Calculated properties

[HSE06 on r2SCAN geometries] amorphous InGaZnO4 (cooled at 270 K/ps), O atom (bonded to 1 Ga and 2 Zn; 3.54 Å from the defect) at interstitial H (charge -1; as a hydroxyl; nearest metals Zn at 2.4 Å, Zn at 2.4 Å, In at 2.5 Å, Ga at 2.6 Å and In at 2.6 Å) (remark: such values missed their lab check; a learned potential made the glass; metals trap two of the electrons, and in HSE06 such forms are almost never as stable as charge +1; the sign means little, as η is near 1): ¹⁷O QCC (C_Q) = 4.71 MHz
[LAK on r2SCAN geometries] amorphous oxide of In and Ga in the atomic ratio 1:1, O atom (bonded to 2 In and 1 Ga; 3.75 Å from the defect) at an O vacancy holding one H (charge -1; as H on metal; the missing O was bonded to 3 In; nearest metals In at 1.7 Å, In at 1.9 Å, In at 2.4 Å, Ga at 3.4 Å and In at 3.4 Å) (remark: such values missed their lab check; a learned potential made the glass; metals trap two of the electrons, and in HSE06 such forms are almost never as stable as charge +1): ¹⁷O QCC (C_Q) = 3.13 MHz